Within r²SCAN, ScTa2C3 in I4/mmm, tetragonal is found to have a ΔH_f of -0.8 eV per atom.